Simulation summary

MoHfSi [Pnma, orthorhombic], (001) facet, 12.2 Å thick film by DFT (PBEsol) → density of states within about 0.2 eV of the Fermi level 0.530 states/eV per atom
ZrSSe [P3m1, trigonal], 2D form, 2 monolayers by rev-vdW-DF2 → hole mass (harmonic mean over directions) 0.208 m_e